* InMe3 adsorbed on Si(100)-(2×1), with one H on each dimer atom, coverage 0.85 per nm², reacted: split into InCH3 (on Si) and 2 × CH3 (on Si), 2 In-C bonds opened: HSE06-D3//r2SCAN+rVV10 (remark: not checked against measurements; other products may be lower) reactive adsorption energy relative to the gas-phase molecule (negative = exothermic) -1.65 eV
* dissociative ionization of gas-phase TiCl4(PH3) by electron impact to give TiCl3(PH3)⁺ + Cl + 2e⁻: B2GP-PLYP-D3(BJ)//ωB97X-D3(BJ) (remark: not checked against measurements) thermodynamic threshold (T = 0 K) 10.70 eV
* an isolated pair of neutral B and La atoms, lowest electronic state found, classical scattering by the repulsive part of the potential, by centre-of-mass energy: scalar-relativistic CCSD(T) (remark: not checked against measurements) diffusion cross-section Q⁽¹⁾ at E = 100 eV 2.88 Å², diffusion cross-section Q⁽¹⁾ at E = 300 eV 1.59 Å²
* gallium–palladium neutral-atom pair in isolation, energy: CM frame, scattering: classical, potential: repulsive part, state: lowest found: scalar-relativistic PBE0 (remark: not checked against measurements) diffusion cross-section Q⁽¹⁾ at E = 100 eV 4.32 Å², diffusion cross-section Q⁽¹⁾ at E = 300 eV 2.76 Å², diffusion cross-section Q⁽¹⁾ at E = 1000 eV 1.49 Å², diffusion cross-section Q⁽¹⁾ at E = 3000 eV 0.805 Å²
* RuO4 + NH3 → RuO3(NH2)(OH) (addition, gas phase): ωB97M-V on a saddle from the learned potential OrbMol-v2 (remark: not checked against measurements; DFT didn't confirm this saddle) electronic energy of the singlet transition state relative to the separated reactants 145.2 kJ mol⁻¹
* O⁺ fragment ion production via e⁻ + SbOCl3 → SbCl3 + O⁺ + 2e⁻ in the gas phase: PBE0-D3(BJ)//ωB97X-D3(BJ) (remark: not checked against measurements) thermodynamic threshold (T = 0 K) 15.99 eV
* α-quartz SiO2 [No. 154], arsenic–vacancy defect pair (As_Si–V_O), spin-polarized, total moment 1 μB at charge state +2 and 0 μB at charge state +1, not the lowest-energy structure but a metastable one at charge state +2: HISS (remark: such values missed their lab check) Franck–Condon relaxation energy in charge state +2 after a vertical transition from charge state +1 1.37 eV, mean number of phonons emitted (Huang–Rhys factor) on relaxing in charge state +2 from the charge +1 geometry 39, effective phonon frequency ħΩ for charge state +2 in the +2/+1 configuration coordinate diagram 29 meV, Franck–Condon relaxation energy in charge state +1 after a vertical transition from charge state +2 1.70 eV, mean number of phonons emitted (Huang–Rhys factor) on relaxing in charge state +1 from the charge +2 geometry 43, effective phonon frequency ħΩ for charge state +1 in the +2/+1 configuration coordinate diagram 34 meV
* 4H-SiC [No. 186], fluorine–vacancy defect pair (F_C–V_Si), 4H polytype, charge +1, spin 1, on the hexagonal site of Si and the quasi-cubic site of C, about Cs symmetry, nucleus: Si with 4 C at 1.83 to 1.90 Å, 1.83 Å from the atom with the most spin, mean of 2 alike, the lower in isotropic coupling's size of 2 such: HSE06 hybrid DFT (remark: the isotropic part lacks core polarization) weakest principal silicon-29 hyperfine coupling 9.19 MHz, median-magnitude eigenvalue of A(²⁹Si) 10.6 MHz, ²⁹Si HF tensor principal value Aii (largest in magnitude) 11.4 MHz
* F on O's site in amorphous In-Zn oxide (In:Zn = 5:1), at an O site originally bonded to In at 2.08 Å, In at 2.17 Å, In at 2.28 Å, In at 2.29 Å, Fermi level at the conduction band minimum, against ½F2 and ½O2: DD-PBE0 (remark: a learned potential made the glass; not checked against measurements; one site in one model) E_form, charge state +1 -1.24 eV, E_form, charge state -1 -0.36 eV
* decomposition of SiHBr* into SiBr* and H* over Si/Ti-terminated TiSi2(131) in the C54 phase (lattice constants ordered a < b < c): rev-vdW-DF2 (remark: this method missed its lab check; further bonds break past the saddle; the top lies below the separated reactants or products) activation energy from the adsorbed reactant 0.32 eV
* Si(OH)2F-H + CH3CO3H reaction (Si–H oxidation, aqueous), 3 additional explicit water molecules, 1 M etchant, stepwise oxidation: ωB97M-V/C-PCM//B3LYP-D4 (remark: this method missed its lab check) ΔG(separated reactants → reactant complex) at 25 °C 19.5 kJ mol⁻¹, ΔG‡(TS1) vs. separated reactants (Si–O formation + H transfer, 25 °C) 53.9 kJ mol⁻¹, free energy of the adduct intermediate relative to the isolated reactants at 25 °C 46.5 kJ mol⁻¹, Gibbs free energy change from the separated reactants to the product complex at 25 °C -435.2 kJ mol⁻¹
* ion-pair production of [BBr2]⁺ and [BBr2]⁻ from B2Br4 by electron impact in the gas phase, parent molecule: diboron tetrabromide: CCSD(T)//ωB97X-D3(BJ) (remark: not checked against measurements) thermodynamic threshold (T = 0 K) 9.73 eV
* ordinary bond between two Si atoms near the boundary between SiO2 and Si0.75Ge0.25(001) epitaxially strained to Si, 1.6 Å into the Si0.75Ge0.25 from interface 1, total charge 0, reaction: Si-Si + HCl → Si-Cl + H-Si: r2SCAN meta-GGA (remark: one path at one site in one model; not checked against measurements) initial-state energy on the reaction path, measured from the bare neutral site and isolated HCl 0.52 eV, ΔEFS vs. neutral site + HCl(g) 0.99 eV
* beta-Si3N4 [No. 176], boron–titanium defect pair (B_Si–Ti_Si), charge -1, Cs symmetry, atom: the defect's B, with 4 N as neighbours: r2SCAN meta-GGA ωE (stiffest axis, all other atoms clamped) 732 1/cm, Einstein-oscillator wavenumber ν̃_E for one atom vibrating along its second-stiffest axis in an otherwise rigid lattice 728 1/cm, Einstein wavenumber along the softest principal axis (all other atoms fixed) 612 1/cm
* monoclinic ZrO2 [P21/c], S on O's site, on the O site with 3 Zr neighbours at a mean 2.09 Å, net spin 1 μB at charge +3 and 0 μB at charge +2, in a metastable form at charge +2: HISS (remark: it has rearranged away from the named sites; one charge is never the lowest (negative U); such values missed their lab check) Franck–Condon relaxation energy in charge state +3 after a vertical transition from charge state +2 1.11 eV, mean number of phonons emitted (Huang–Rhys factor) on relaxing in charge state +3 from the charge +2 geometry 27, effective phonon frequency ħΩ for charge state +3 in the +3/+2 configuration coordinate diagram 36 meV, Franck–Condon relaxation energy in charge state +2 after a vertical transition from charge state +3 1.20 eV, mean number of phonons emitted (Huang–Rhys factor) on relaxing in charge state +2 from the charge +3 geometry 28, effective phonon frequency ħΩ for charge state +2 in the +3/+2 configuration coordinate diagram 37 meV
* gaseous TiCp2Cl, name: chlorobis(cyclopentadienyl)titanium: ωB97X-D3(BJ) Ti partial atomic charge (Hirshfeld) 0.28 e, partial charge per Cp ligand (Hirshfeld) 0.01 e, Cl partial atomic charge (Hirshfeld) -0.29 e, unpaired spin population on titanium from Hirshfeld analysis 0.90, Hirshfeld spin population on each cyclopentadienyl ligand 0.05, unpaired spin population on chlorine from Hirshfeld analysis 0.00